Calculated properties

Calculations on B2Al2P3As in Amm2 with revPBE+D3(BJ) (remark: doubtful) yield an electron effective mass of 0.50 m_e.
Calculations on Sr₃HfTi₂O₉ in P4/mmm (at 16 gigapascals) with r²SCAN yield an electron effective mass of 0.63 m_e.
With PBE, we obtain for ZrSi₂O₆ in C222 an electron effective mass of 0.63 m_e.
Calculations on ScIn2BN4 in P3m1 with r²SCAN yield an electron effective mass of 0.21 m_e.
With r²SCAN, we obtain for hexagonal LiO in P6₃/mmc (biaxial ε∥ = -0.75%, (0001) plane) an electron effective mass of 0.89 m_e.
Calculations on ordered Sn₀.₇₅Si₀.₂₅O₂ in Immm with revPBE yield an electron effective mass of 0.23 m_e.
With PBEsol, we obtain for ordered Hf₀.₅Ti₀.₅Si₂N₄ in Pm (remark: doubtful) an electron effective mass of 1.69 m_e.
With PW91, we obtain for CaCN₂ in R-3m an electron effective mass of 0.62 m_e.